First-principles data

crystal & symmetry & system & theory & result & experiment \\
\hline
YRuSiF & P4/nmm, tetragonal & - & DFT-PBE & net magnetic moment μ 0.0 μ_B/atom & - \\
Tl2TiO3 & P-1, triclinic & - & r2SCAN+rVV10 & average volume per atom 18 Å^3/atom & - \\
Bi3O2SBr3 & P4mm, tetragonal & - & r2SCAN+rVV10 & average volume per atom 24 Å^3/atom & - \\
CsCu3S3 & P-62m & - & DFT-PBE & net magnetic moment μ 0.0 μ_B/atom & - \\
InI & Cmcm, orthorhombic & - & DFT (r2SCAN) & low-frequency dielectric constant 50 & static permittivity 25.7 \\
HoIrGe2 & Immm, orthorhombic & - & DFT (r2SCAN) & crystal density 11.13 g/cm3; E_compound − E_competing phases -25 meV per atom; density of states at the Fermi level 0.30 per eV per atom & - \\
BaSr3Sb2O & I4mm, tetragonal & - & DFT (r2SCAN) & average volume per atom 32 Å^3/atom & - \\
KHfF5 & Cmcm & - & DFT (r2SCAN) & enthalpy of formation -3.8 eV atom⁻¹ & - \\
CaAl2As2 & R-3m, rhombohedral & - & r2SCAN+rVV10 & electron density-of-states effective mass 1.42 m_0; smallest principal value of the conduction-band effective mass tensor 0.25 m_0; largest principal value of the conduction-band effective mass tensor 1.50 m_0; energy of the next band above the CBM at the same k-point, relative to the CBM 0.29 eV; DOS effective mass md* for holes 0.29 m_0; smallest principal effective mass of holes 0.10 m_0 & - \\
LaVCrB6 & Imm2, orthorhombic & - & DFT (r2SCAN) & maximum on-site magnetic moment 1.22 μB; magnetisation μ0M 0.00 T; magnitude of the spin polarization at the Fermi level 0.0 %; FM stabilisation energy against the most favourable competing order -20 meV per magnetic atom & - \\
FePd2H2 & I4/mmm, tetragonal & - & DFT (r2SCAN) & rms group velocity of electrons at the Fermi energy 4.33 10⁵ m/s & - \\
NaTlBi2S4 & C2/m, monoclinic & - & r2SCAN+rVV10 & effective hole mass mh* along the direction of largest mass 0.51 m_0; splitting between the top two valence bands at the VBM 0.79 eV; minimum CB to CB+1 separation ΔE_min around the CBM 1.19 eV; minimum energy spacing between the highest and second-highest valence bands near the band edge 0.65 eV; m*_max (electrons and holes, all directions) 0.67 m_0 & - \\
Ga2TeSe2 & I41md, tetragonal & - & r2SCAN+rVV10 & net magnetic moment μ 0.0 μ_B/atom & - \\
ThIrSi & Pnma, orthorhombic & - & DFT (r2SCAN) & average volume per atom 19 Å^3/atom & - \\
Re2O5 & I4/mmm & no spin & DFT (r2SCAN) & crystal density 6.37 g/cm3; density of states at the Fermi level 0.597 per eV per atom & Re2O5 (tetragonal): density 7 g/cm³ \\
LiZrRuSn & F-43m, cubic & - & DFT (r2SCAN) & enthalpy of formation -0.5 eV atom⁻¹ & - \\